[DFT-r2SCAN] monoclinic Al4 As2 Cd1 P1 Sb1 Se1 (Pm) (remark: doubtful: two programs disagree under PBEsol): electron effective mass = 0.36 electron masses
[DFT-HSE06] (100) tetragonal Cd1 Te5 Zn4 surface (I4̄), 9.7 Å thin film: calculated smallest direct gap = 2.147 eV
[EAM (force field)] (101) B11 TiAg surface (P4/nmm), 8.1 Å thin film: surface energy = 1.26 J/m²
[DFT-HSE06] tetragonal tungsten digermanide (I4/mmm), Ni substituting for Ge, with 10% nickel: density of states within about 0.4 eV of the Fermi level = 0.292 states/eV per atom